Simulation summary

* Sc8PtAu2 in C2/m, neutral Au vacancy, Au-rich: r2SCAN meta-GGA formation energy 3.09 eV
* NiSrP2O7 in P21/c, point defect Va_O^{0}, 4e site (0.32, 0.12, 0.55), under O-rich conditions: r2SCAN+U formation energy 4.42 eV
* CdRb2P2O7 in P21/c, point defect Va_O^{0}, 4e site (0.24, 0.66, 0.18), under O-rich conditions: r2SCAN meta-GGA formation energy 4.10 eV
* BiSc4Sb3 in I4/mmm, point defect Va_Sc^{0}, Wyckoff position 4c at (0, 0.5, 0), Sc-rich limit: r2SCAN+rVV10 formation energy 3.80 eV
* Be16MnTc2 in R3m, point defect Va_Tc^{0}, under Tc-rich growth conditions, 3a site at x = 0, y = 0, z = 0.33: r2SCAN meta-GGA formation energy 2.66 eV
* beta-Sn4Ir, point defect Va_Ir^{0}, Ir-rich limit: r2SCAN meta-GGA formation energy 2.24 eV
* scheelite scandium vanadate, point defect Va_V^{0}, V-rich limit: r2SCAN meta-GGA formation energy 12.53 eV
* Ni2TmP2 in I4/mmm, point defect Va_Tm^{0}, Tm-rich limit: r2SCAN meta-GGA formation energy 3.70 eV